Ni3Mo2O11Te (No. 12) by r²SCAN+U → magnetic moment 0.00 μ_B/atom
chalcopyrite InCuSe2 by HSE06 → calculated direct band gap 0.77 eV; vs measured: band gap 0.98 eV (chalcopyrite)
Sr6BiAl(BO3)6 (R-3) by harmonic phonons in HSE06 (as a correction to r²SCAN's) → per-axis RMS thermal displacement of Sr atoms at 298 K from HSE06 0.091 Å, strontium phonon band centre (HSE06 hybrid functional) 131 cm-1
Pd5ZnP (P4/mmm) by r²SCAN → volume 14.7 Å³/atom